DFT results

disilicon carbide (No. 138), temperature: 300, carriers: holes, doping: 19 by DFT (r2SCAN) => 1/τ_POP (holes, pure crystal, 300 K) 1.1 per ps, high-frequency dielectric constant used as input to AMSET 9.2, ε_static as supplied to AMSET 10.8, polar phonon effective energy ħω_eff 91 meV, AMSET input longitudinal modulus 293 GPa